Calculated properties

rhombohedral MgPb3SnS5(11-20) (R3m), 4.0 Å thick layer
functional: BLYP
remark: doubtful: it includes the strain energy of another functional's geometry
surface energy: 0.1 J/m2

Ti6Ru5Ir (Immm), Hf substituting for Ti (next to 2 Ir and 6 Ru), 1 in 12
functional: PBEsol
remark: doubtful: it relaxed to a cell whose proportions differ from the given one's by over 8%
density of states within about 0.4 eV of the Fermi level: 0.506 states/eV per atom

orthorhombic ordered CdSe0.5Te0.5(100) (Pmn2_1), 6.7 Å thick layer
functional: SevenNet-0 (machine-learned potential)
surface energy: 0.2 J/m2

triclinic MnVP2O8F2 (P-1), neutral Va_F, 28-atom supercell, referenced to the pure elements
functional: HSE06
remark: doubtful: it includes the strain energy of another functional's geometry
defect formation energy: 2.5 eV

Co2PdNi (P-6m2), (11-20) surface, 5.1 Å film
functional: EAM (force field)
surface energy: 1.9 J/m2

cubic RuCd6 (Fm-3m)
functional: PBEsol+DMFT
largest lasting moment of a d shell in the paramagnet: 0.150 μB
largest instantaneous moment of a d shell: 1.370 μB
mass enhancement of the quasiparticles: 1.118

trigonal ZrSiC2 (P3m1), Nb_Zr, on 1 of 9 sublattice sites
functional: WC
remark: doubtful: it includes the strain energy of another functional's geometry
substitution energy: 0.6 eV

tetragonal CrCuAl2 (P4/mmm)
functional: LDA
density of states within about 0.4 eV of the Fermi level: 0.552 states/eV per atom
spin polarisation near the Fermi level: 9.71 %
largest spin moment on one atom: 2.104 μB

monoclinic In5Sn6(110) (C2/m), 10.8 Å thick layer
functional: HSE06
density of states within about 0.2 eV of the Fermi level: 0.365 states/eV per atom

tetragonal HfTi3C2N2(110) (P4mm), 4.4 Å thick layer
functional: r²SCAN
mean distance to the nearest neighbour: 2.076 Å
distance between the film's outermost nuclei: 2.272 Å
shortest distance between two atoms: 2.000 Å

tetragonal VSiSb(100) (P4/nmm), 5.3 Å thick layer
functional: PBEsol
work function: 4.5 eV

hexagonal Sc2AsTe(11-20) (P6_3/mmc), 9.8 Å thick layer
functional: HSE06
theoretical band gap: 0.0 eV

cubic Ta6AlGe (Pm-3), neutral C_i, 32-atom supercell, referenced to the pure elements
functional: PET-OMat-S (machine-learned potential)
defect formation energy: 0.9 eV

trigonal InGa5AsSb5 (P3m1), neutral Sb_Ga (site 5 of 5), 36-atom supercell, referenced to the pure elements
functional: optB88-vdW
remark: doubtful: it includes the strain energy of another functional's geometry
defect formation energy: 1.9 eV

cubic SrSnF6(001) (Fm-3m), 4.4 Å thick layer
functional: SCAN+rVV10
theoretical band gap: 6.4 eV

cubic RbK2P (Fm-3m)
functional: HISS
mean electron mass: 0.19 m_e